{"compound": "bare Pt(111)", "system": "ordered monolayer of the carboxylic acid C7H6O2 (R-COOH → RCOO* + ½ H2, R = phenyl), 5 molecules per nm², 2 per cell", "method": "rev-vdW-DF2", "remark": "not checked against measurements", "average reaction energy per adsorbate (uncoated surface and gas as reference, negative = favourable) [eV]": -0.62, "SAM formation energy per area vs the unfunctionalized surface and gas-phase precursor (favorable when negative) [eV/nm²]": -3.1, "work function of the bare surface [eV]": 5.96}
{"compound": "a-InGaO (In:Ga = 2:1)", "system": "O atom (bonded to 3 In; 3.21 Å from the defect) at an O vacancy holding one H (charge -1; as H on metal; the missing O was bonded to 2 In and 1 Ga; nearest metals In at 1.9 Å, In at 2.0 Å, Ga at 2.8 Å, In at 3.4 Å and In at 3.4 Å)", "method": "LAK on r2SCAN geometries", "remark": "such values missed their lab check; a learned potential made the glass; it may ionize in a larger cell; metals trap two of the electrons, and in HSE06 such forms are almost never as stable as charge +1; includes a lasting rearrangement of the glass", "¹⁷O quadrupolar coupling constant C_Q [MHz]": 2.83}
{"compound": "MoN", "space_group": "Pnma", "system": "He migration by the interstitial mechanism, in the fastest direction, along [010], under 1 bar of He, as if the solution stayed dilute and no compound formed", "method": "r2SCAN+rVV10 + harmonic transition-state theory on rescaled r2SCAN geometries and vibrations", "remark": "not checked against measurements; the defect's cell may have distorted, which slightly raises its energy", "log₁₀ of the permeability Φ (atoms m⁻¹ s⁻¹) at 100 °C": -56.8, "log₁₀ of the permeability Φ (atoms m⁻¹ s⁻¹) at 400 °C": -24.6, "log₁₀ of the permeability Φ (atoms m⁻¹ s⁻¹) at 800 °C": -9.6}
{"compound": "bare Ir(111) surface", "system": "loss peak (mostly the antisymmetric C-H stretch of CH3 bonded to Si) in the infrared difference spectrum (after less before, reacting groups only, field normal to the surface, 20 cm-1 line width) of the step Cl* + SiMe3* → SiMe3Cl (earlier: SiMe3Cl dissociates at its bond to Cl), computational cell 1.0 nm² in area", "method": "r2SCAN+rVV10", "remark": "not checked against measurements; the product may have lower forms", "magnitude of the negative IR difference peak per cell, as the intensity of one line of equal height [km/mol]": 23}
{"compound": "a-GaZnO (Ga:Zn = 2:1)", "system": "O atom (bonded to 1 Ga and 3 Zn; 2.86 Å from the defect) at interstitial H (charge -1; as H on metal; nearest metals Zn at 1.6 Å, Ga at 1.8 Å, Ga at 2.9 Å, Zn at 3.1 Å and Zn at 3.2 Å)", "method": "HSE06 on r2SCAN geometries", "remark": "such values missed their lab check; a learned potential made the glass; usually not the lowest form at this charge", "¹⁷O quadrupolar coupling constant C_Q [MHz]": -1.65}
{"compound": "3C-silicon carbide", "system": "vacancy-hydrogen pair (V_C–H_i), 3C polytype, charge 0, C2v symmetry, local vibrational mode: the highest of 2, an asymmetric Si-H-Si stretch", "method": "RPBE at r2SCAN's lattice", "remark": "rough, as the stretch pulls hard on its neighbours", "harmonic frequency ω [cm-1]": 1379}
{"compound": "Sc(acac)3 adsorbed on Al/Sc-terminated Al3Sc(111) precovered with 2.5 CH3CH(CH2)CH3 per nm²", "system": "2.03 nm² cell, acac: acetylacetonate", "method": "rev-vdW-DF2", "remark": "this method missed its lab check on clean surfaces", "E_ad (negative = bound) [eV]": -2.35, "adsorption energy difference from the bare surface (positive if weaker) [eV]": 0.57}
{"compound": "a 3-atom W cluster on hydroxylated monoclinic HfO2(-111), with 2.3 terminal OH and 2.3 bridging OH per nm²", "system": "lowest flat-lying form", "method": "r2SCAN+rVV10", "minimum W–W distance within the cluster [Å]": 2.27, "distance to the nearest surface O atom [Å]": 2.06, "net Bader charge of the cluster [e]": 0.58, "cluster net spin magnetic moment from Hirshfeld analysis [μ_B]": 0.1, "cluster–support adhesion energy, E_adh (gas-phase cluster fixed in the adsorbed geometry as reference, positive for binding) [eV]": 5.38}
{"compound": "α-cristobalite SiO2(101) surface with 4.9 single silanol groups per nm²", "system": "band of the free O-H stretch of hydrogen-bonded OH2 bonded to Y (one mode per cell) at the reacting site before the step Y-O-H* + HfCl4 → Y-O-HfCl3* + HCl (earlier: YCp3 binds at O-H and loses Cp as CpH, then H2O replaces the grafted group's Cp with OH, releasing CpH (twice)), computational cell 1.6 nm² in area", "method": "rev-vdW-DF2", "remark": "one OH had gained or lost an atom beforehand, which the equation doesn't show", "average interatomic distance in the bonds that stretch [Å]": 0.973}
{"compound": "ScAl7N8", "space_group": "Cm", "system": "Ir on Sc's site, an ordered alloy", "method": "HSE06", "remark": "spin-orbit coupling matters here, and is left out; less sure for a partly filled d or f shell; a charge may not be stable; the host's gap may be too narrow", "trap level E_t − E_v (-3/-2) [eV]": 5.11, "trap depth E_c − E_t (-3/-2) [eV]": 0.24, "trap level E_t − E_v (-4/-3) [eV]": 5.29, "trap depth E_c − E_t (-4/-3) [eV]": 0.05}
{"compound": "amorphous In-Ga-Zn oxide (In:Ga:Zn = 1:1:2)", "system": "H atom (neighbours Zn at 1.65 Å (which has 3 O), Ga at 1.73 Å (4 O); nearest O at 2.43 and 2.55 Å) at interstitial H (charge -1; as H on metal; nearest metals Zn at 1.6 Å, Ga at 1.7 Å, Ga at 3.5 Å, In at 3.5 Å and In at 3.6 Å)", "method": "r²SCAN", "remark": "such values missed their lab check, which had only other elements; a learned potential made the glass; usually not the lowest form at this charge", "²H QCC (C_Q) [MHz]": 0.084, "EFG asymmetry parameter η": 0.12}
{"compound": "aluminum nitride", "system": "silver incorporated on the aluminum sublattice (Ag_Al), spin state with total moment 1 μB for defect charge -1 and 0 μB for defect charge -2", "method": "HSE06", "remark": "such values missed their lab check", "emission linewidth at 0 K for electron capture by the -1 charge state [eV]": 0.46}
{"compound": "zinc-blende GaAs", "space_group": "F-43m", "system": "Si on Ga's site next to a vacancy of Ga, charge -1, spin 1/2, about C1 symmetry, nucleus: As with 4 Ga at 2.45 to 2.47 Å, 4.09 Å from the atom with the most spin", "method": "PBEsol on HSE06 geometries", "remark": "the isotropic part lacks core polarization; in a test radical the isotropic part was over 25% off the all-electron value", "isotropic part of the ⁷⁵As hyperfine interaction [MHz]": 14.6, "⁷⁵As dipolar hyperfine coupling A_dip (A∥ = A_iso + 2A_dip) [MHz]": 12.2}
{"compound": "2H-WS2", "space_group": "P63/mmc", "system": "N on S's site next to a vacancy of S, 2H polytype, at the measured lattice, charge +1, C3v symmetry", "method": "GGA-PBEsol", "mean N–W distance (defect N to 3 W neighbours) [Å]": 1.943}
{"compound": "C vacancy with added 4 H near the interface of nitrided SiO2 on the polar faces of 4H-SiC", "system": "3.8 Å from interface 1 into the 4H-SiC, Si-face (0001) 4H-SiC in contact with nitrided SiO2", "method": "HISS", "remark": "one site in one model; not checked against measurements", "E_B (positive = exothermic binding) from 4 atomic H, same charge +2 on both sides of the reaction [eV]": 7.96, "E_B (positive = exothermic binding) from 4 atomic H, same charge +1 on both sides of the reaction [eV]": 7.84, "E_B (positive = exothermic binding) from 4 atomic H, same charge 0 on both sides of the reaction [eV]": 9.77, "binding energy (positive if bound) relative to 4 free H atoms (Fermi level at the VBM of 4H-SiC) [eV]": 7.96, "binding energy (positive if bound) relative to 4 free H atoms (Fermi level at mid-gap of 4H-SiC) [eV]": 9.65, "binding energy (positive if bound) relative to 4 free H atoms (Fermi level at the CBM of 4H-SiC) [eV]": 8.38}
{"compound": "upper-layer-shifted HfSSe/HfSe2 bilayer, 5/12 of the long diagonal from AbC CaB, with HfSSe on top ordered Se-Hf-S from the bottom", "system": "ABC notation read from the bottom, anion planes capitalized, common strained lattice, AbC AbC reached at 1/3", "method": "r2SCAN+rVV10", "remark": "not checked against measurements", "stacking energy relative to AbC AbC [meV per unit cell]": 12.14, "van der Waals gap (distance between facing atomic planes) [Å]": 3.195, "electrostatic potential offset between vacuum plateaus (top minus bottom) [mV]": 67.7}